Computed values

Task: estimate the PBE+D3(BJ) result for a free-standing 2D crystal of ordered InSe<sub>0.5</sub>S<sub>0.5</sub> (bilayer, one layer rotated by 180°, Se directly above In).
Answer: calculated band gap 1.20 eV

Task: estimate the LDA result for ordered W<sub>0.5</sub>Mo<sub>0.5</sub>STe<sub>0.5</sub>Se<sub>0.5</sub> (P3m1) (SL with (m, n) = (1, 1)).
Answer: calculated band gap 0.43 eV